Calculated properties

formula & symmetry & system & theory & remark & vacuum work function [eV] \\
\hline
(10-10) NbWMn4 surface & P-3m1, trigonal & 12.2 Å thick layer & PBEsol & doubtful: the cells may be in different spin or electronic states, so their differences needn't come from the stated change & 4.37 \\
ScHfP2 & R-3m & (10-10) surface, 5.3 Å film & optB88-vdW & - & 4.46 \\